Computed values

HSE06 on r²SCAN geometries run on InGaZnO4 in a low-density amorphous state at 5.53 g/cm³, Zn atom (neighbours O at 2.01, 2.02, 2.03 and 2.47 Å; H at 1.71 Å; nearest metal Zn at 2.81 Å; 1.71 Å from the defect) at interstitial H (charge -1; as H on metal; nearest metals Zn at 1.7 Å, In at 1.9 Å, Zn at 2.9 Å, In at 2.9 Å and In at 3.4 Å) (remark: such values missed their lab check; a learned potential made the glass; usually not the lowest form at this charge) finished: ⁶⁷Zn quadrupole coupling C_Q (eQV_zz/h) = -19.3 MHz, quadrupolar asymmetry = 0.61